r²SCAN run on La-Cu-Zn compound La₄CuZn (P4/mmm), (110)-oriented surface, 7.9 Å thick layer finished: computed band-gap energy = 0.00 eV
PBEsol+DMFT run on full-Heusler TiMn₂Al finished: computed band-gap energy = 0.00 eV
HSE run on Rb-Li-Ag-Bi compound Rb₃LiAg₂Bi₂ (Pm) finished: computed band-gap energy = 1.02 eV
BEEF-vdW run on Ru-Ag-Cu compound RuAgCu₂ (P3m1), (112̄0)-oriented surface, 4.0 Å thick layer finished: computed band-gap energy = 0.00 eV
GGA-PBEsol run on zirconium nickel silicide ZrNi₂Si, (101̄0)-oriented film, film thickness ~10 Å, plane indexed on the ordered lattice finished: computed band-gap energy = 0.00 eV
HSE06+D3(BJ) run on BiSb₂Te₄ (R3̄m), 2D slab, N = 2 layers finished: computed band-gap energy = 0.00 eV
r²SCAN run on La-Ru-Sn compound La₅RuSn₂ (Pbam), (010)-oriented surface, 18.7 Å thick layer finished: computed band-gap energy = 0.00 eV
HSE run on (110) Zr₈C₃N₂ surface (C2/m), 11.1 Å thick layer finished: computed band-gap energy = 0.00 eV
AM05 run on V-Rh compound VRh₂, (100)-oriented film, approximately 10 Å thick, with Ni on the outermost Rh sites finished: computed band-gap energy = 0.00 eV
HSE run on Cu2TeS (P21) finished: computed band-gap energy = 0.00 eV
HSE run on Nb2MoZn (P4/mmm), (110) surface, 9.2 Å film finished: computed band-gap energy = 0.00 eV
r²SCAN run on YCoSi (P4/nmm), (100) surface, 3.9 Å film finished: computed band-gap energy = 0.00 eV